r²SCAN on HSE06 geometries run on monoclinic hafnia (space group P2_1/c), defect pair of an Y atom occupying a Hf lattice site and a W atom occupying a Hf lattice site, charge -1, spin 1, about C1 symmetry, nucleus: O with 1 W at 1.99 Å, 1 Hf at 2.03 Å and 1 Y at 2.29 Å, 1.99 Å from the atom with the most spin (remark: in a test radical the isotropic part was over 25% off the all-electron value) finished: ¹⁷O isotropic hyperfine coupling constant = -3.39 MHz, electron–nuclear dipolar coupling constant T for ¹⁷O (A∥ = A_iso + 2T) = -2.44 MHz
r²SCAN ΔSCF run on amorphous In-Zn mixed oxide with a molar In-to-Zn ratio of 2:1, O atom (neighbours Zn at 1.94 Å (which has 4 O), Zn at 1.98 Å (4 O), In at 2.04 Å (5 O); 3.44 Å from the defect) at interstitial H (charge -1; as H on metal; nearest metals Zn at 1.7 Å, In at 1.9 Å, Zn at 2.8 Å, Zn at 3.0 Å and Zn at 3.4 Å) (remark: not checked against measurements; a learned potential made the glass; usually not the lowest form at this charge; includes a lasting rearrangement of the glass; without the cell's charged background, about 0.2 eV higher per unit of positive charge) finished: ΔBE(O 1s) relative to the O mean in the defect-free film = -0.10 eV
ωB97M-V//ωB97X-D3(BJ) run on reactant complex of the gas-phase oxidative addition RhCp + HBr → RhHCpBr, triplet state (remark: not checked against measurements) finished: enthalpy minus the summed enthalpies of the isolated reactants, all at 298 K = -54.7 kJ/mol
r²SCAN with a full core hole run on amorphous oxide with a metal composition of In:Ga:Zn = 1:1:4, O atom (of those within 4 Å) whose 1s level changes most at an O vacancy (charge 0) (remark: such values missed their lab check; a learned potential made the glass; some sites may ionize in a larger cell; some sites include a lasting rearrangement of the glass) finished: mean O K-edge center-of-mass shift with respect to the defect-free structure at the same site, 3 sites bonded to 1 In, 1 Ga and 2 Zn = -0.11 eV, shift of the O K-edge absorption centroid relative to the same atom without the defect, mean over the 5 sites bonded to 4 Zn = -0.16 eV
HISS run on 4H-silicon carbide, defect pair of a Cl atom occupying a C lattice site and an As atom occupying a Si lattice site, h site of Si, k site of C, net magnetization 0 μB in the +2 charge state and 1 μB in the +1 charge state, +1 charge state in a metastable structure (remark: such values missed their lab check) finished: Eem for electron capture at q = +2 (vertical, if radiative) = 0.43 eV, vertical electron photoionization energy of the defect in charge state +1 = 1.74 eV, vertical emission energy for radiative hole capture at charge state +1 = 1.94 eV, vertical photoionisation energy for hole release from charge state +2 = 3.25 eV
r²SCAN run on SiO2 (space group P41212), α-cristobalite structure, in shear on (010) along [100], other stresses relaxed finished: relative change in shear-plane spacing at 21% shear strain = -2.5 %, relative change in shear-plane spacing at 24.5% shear strain = -3.5 %, relative change in shear-plane spacing at 28% shear strain = -4.7 %, relative change in shear-plane spacing at 31.5% shear strain = -5.8 %, relative change in shear-plane spacing at 35% shear strain = -6.9 %, relative change in shear-plane spacing at 38.5% shear strain = -8.0 %
HISS run on O vacancy near the interface of SiO2 on Si3N4 (model 2), distance to interface 1 = 5.4 Å, in a-SiO2, Si coordination number 2, EF − E_VBM(a-Si3N4) = 0, μ from the O2 molecule (remark: one site in one model; the carrier is trapped on other atoms nearby; its rebonding leaves an atom further out short of a bond; not checked against measurements) finished: ΔHf (q = +1) = 5.24 eV
r²SCAN run on an O vacancy with added H near the interface of amorphous HfO2 on amorphous Al2O3, 5.5 Å into the amorphous HfO2 from interface 1 (remark: one site in one model; the passivant doesn't stay bonded at the defect; this method missed its lab check) finished: O-H bond length, charge state +3 = 0.985 Å, harmonic O-H stretch wavenumber, charge state +3 = 3358 cm^-1, anharmonically corrected O-H stretching frequency, q = +3 = 3064 cm^-1, harmonic O–²H stretching frequency, charge state +3 = 2444 cm^-1, O-D local vibrational mode (LVM) frequency with anharmonic correction, charge state +3 = 2291 cm^-1
PBEsol on r²SCAN+rVV10 geometries run on orthorhombic (Pca2_1) Hf0.5Zr0.5O2(001) ferroelectric capacitor with W(110) electrodes at zero bias, 8 cation planes thick, ordered alloy, bcc W strained to fit the film, abrupt single-domain model, polarization counted from cubic fluorite, with Hf in place of all the outermost cations at its top interface, polarized away from the top interface (remark: not checked against measurements) finished: out-of-plane electric field Ez inside the film (negative if antiparallel to P) = 3.0 MV/cm
RPBE//rev-vdW-DF2 run on surface reaction SiH2I_ads → SiHI_ads + H_ads on CoSi2(110), Co/Si termination (remark: not checked against measurements) finished: energy change of the surface reaction, each species adsorbed on its own = 0.12 eV
r²SCAN run on cubic FeAl (iron monoaluminide) (space group Pm-3m), sheared along [001] on (110), cell otherwise free to relax (remark: a lower, probably false magnetic state was set aside; run without spin, though a magnetic state lies lower at the highest stress) finished: lowest phonon frequency at 14% shear strain (small-supercell wavevectors, translational modes excluded, negative if imaginary) = 0.77 THz
G0W0@ωB97X-D3(BJ)//ωB97X-D3(BJ) run on gaseous GeMe2I, name: iododimethylgermanium (remark: not checked against measurements) finished: ionisation energy of occupied level 13, counted from the highest, degenerate levels grouped = 20.8 eV, ionisation energy of occupied level 14, counted from the highest, degenerate levels grouped = 22.5 eV, ionisation energy of occupied level 15, counted from the highest, degenerate levels grouped = 23.1 eV
RPBE//r²SCAN+rVV10 run on adsorbate-free amorphous InGaZnO4, reaction SiH(NMe2)3 → SiH(NMe2)2* + NMe2* (dissociative adsorption), 1.16 nm² surface cell (remark: r2SCAN+rVV10 missed its lab check on barriers; a higher saddle may lie on the way; one patch of a glass that a learned potential made) finished: reaction barrier with respect to the adsorbed initial state = 1.16 eV, TS energy relative to isolated reactants = 0.71 eV, activation energy of the backward reaction = 0.42 eV
r²SCAN+rVV10 run on near-interface N dangling bond with two Si back bonds for Si3N4 on polar-oriented GaN, 3.3 Å into the amorphous Si3N4 from interface 1, the Ga face, (0001), of GaN against Si3N4, total charge 0, reaction: N• + H2 → N-H + H (remark: one path at one site in one model; not checked against measurements) finished: initial-state energy relative to the isolated neutral dangling bond and gas-phase H2 = 0.34 eV, apparent activation energy relative to the separated neutral dangling bond and gas-phase H2 = 0.52 eV, FS energy referenced to the separated reactants, neutral dangling bond and gas-phase H2 = -0.18 eV, reaction energy ΔEr with non-interacting reactants and non-interacting products = -0.08 eV
HSE06 run on zinc-blende GaAs (space group F-43m), B on Ga's site next to interstitial H, charge 0, spin 1/2, about C3v symmetry, nucleus: Ga with 4 As at 2.43 to 2.45 Å, 2.43 Å from the atom with the most spin, mean of 3 alike (remark: the isotropic part lacks core polarization) finished: Fermi contact term for ⁶⁹Ga = -54.6 MHz, Ga-69 dipolar hyperfine constant A_dip (A∥ = A_iso + 2A_dip) = 0.49 MHz
r²SCAN run on cubic ZrC (zirconium carbide) (space group Fm-3m), vacancy-mediated Ti diffusion, substituting for Zr, as a complex with a vacant Zr site finished: Bader atomic charge of titanium in the transition-state configuration = 1.81 e, m_Ti at the TS = 0 μ_B, saddle-point relaxation volume = 1.1 Å³, minimum Ti-C distance at the transition state = 2.22 Å